Calculated properties

| Formula | Symmetry | Functional | Remark | K/G | Longitudinal wave speed cL [km s⁻¹] | vt [km s⁻¹] | Mean acoustic wave velocity [km s⁻¹] | ΘD [K] | Minimum lattice thermal conductivity [W m-1 K-1] |
|---|---|---|---|---|---|---|---|---|---|
| 3R-Lu2CCl2 | - | r²SCAN+rVV10 | - | 1.56 | 3.44 | 2.02 | 2.24 | 246 | 0.56 |
| monoclinic Sc(O2)(PO4) | P21/c | r²SCAN | - | 3.82 | 6.21 | 2.74 | 3.09 | 358 | 0.99 |
| tetragonal intermetallic Ba5AgAu4 | P4/mmm | r²SCAN | metallic, and in good metals electrons carry most of the heat | 2.44 | 2.54 | 1.31 | 1.47 | 137 | 0.28 |
| monoclinic magnesium indium fluoride (MgInF3) | C2/m | r²SCAN+rVV10 | - | 1.75 | 3.25 | 1.85 | 2.06 | 244 | 0.61 |
| tetragonal intermetallic Sc2CoNi | P4/mmm | r²SCAN | metallic, and in good metals electrons carry most of the heat | 1.82 | 5.84 | 3.29 | 3.66 | 436 | 1.1 |
| monoclinic Ti6C3ON2 | C2/m | r²SCAN | metallic, and in good metals electrons carry most of the heat | 1.39 | 10.1 | 6.10 | 6.75 | 937 | 2.7 |
| monoclinic BaAlSbSe4 | P21/m | r²SCAN+rVV10 | - | 1.90 | 2.79 | 1.55 | 1.73 | 167 | 0.34 |
| monoclinic strontium ruthenium oxide (SrRu3O9) | P21/m | r²SCAN | - | 1.49 | 6.53 | 3.89 | 4.30 | 557 | 1.5 |
| triclinic zinc iron tungsten oxide (Zn2FeWO6) | P1 | r²SCAN+U | - | 2.63 | 5.78 | 2.90 | 3.25 | 437 | 1.3 |
| triclinic YPSe2S2 | P-1 | r²SCAN+rVV10 | - | 1.90 | 3.25 | 1.80 | 2.01 | 205 | 0.45 |
| ZnGa4Al5 | Pmmm | r²SCAN | metallic, and in good metals electrons carry most of the heat | 4.82 | 4.45 | 1.79 | 2.03 | 239 | 0.70 |
| triclinic titanium oxide (Ti5O9) | P1 | r²SCAN+U | - | 2.25 | 8.49 | 4.48 | 5.01 | 677 | 2.0 |
| tetragonal lanthanum magnesium gold germanide (LaMg2AuGe) | I4mm | r²SCAN | metallic, and in good metals electrons carry most of the heat | 1.70 | 4.34 | 2.49 | 2.77 | 291 | 0.65 |
| tetragonal intermetallic FePt5 | P4/mmm | r²SCAN | metallic, and in good metals electrons carry most of the heat | 3.49 | 4.21 | 1.92 | 2.16 | 262 | 0.74 |
| orthorhombic yttrium iridium selenide (Y7Ir2Se2) | Imm2 | r²SCAN | metallic, and in good metals electrons carry most of the heat | 2.05 | 4.14 | 2.25 | 2.51 | 255 | 0.56 |
| Pd6Zn2P | P-62m | r²SCAN | metallic, and in good metals electrons carry most of the heat | 6.13 | 4.33 | 1.59 | 1.80 | 220 | 0.70 |